First-principles data

Formula	Symmetry	Case	Functional	Remark	Anisotropic component (A∥ − A$_{iso}$)/2 of the ⁹¹Zr hyperfine tensor [MHz]
monoclinic ZrO$_2$	No. 14	defect pair of an aluminum atom occupying a zirconium lattice site and a vacant oxygen site (Al$_{Zr}$–Va$_{O}$), charge +2, spin 1/2, on the O site with 3 Zr at a mean 2.09 Å, about C1 symmetry, nucleus: Zr with 6 O at 2.02 to 2.22 Å, 2.15 Å from the atom with the most spin	PBEsol on HSE06 geometries	the isotropic part lacks core polarization	0.36